Computed values

ωB97M-V/SMD//B3LYP-D4 with no outer waters run on aqueous [FeCl(H2O)5]²⁺, octahedral, sextet finished: HOMO level = -11.366 eV, lowest virtual orbital energy εL (possibly a diffuse state) = -2.360 eV, solvation energy from a continuum solvent model = -972.2 kJ mol⁻¹, dipole moment μ about the centre of mass = 13.90 D
ωB97M-V/SMD//B3LYP-D4 with no outer waters run on [Si(C2H3O2)2(OH)3]⁻ anion in water, trigonal bipyramidal, singlet, ligand bound by 2 carboxyl O; ligand, in any protonation state: acetate finished: HOMO level = -10.194 eV, lowest virtual orbital energy εL (possibly a diffuse state) = 0.820 eV, solvation energy from a continuum solvent model = -251.9 kJ mol⁻¹, dipole moment μ about the centre of mass = 3.63 D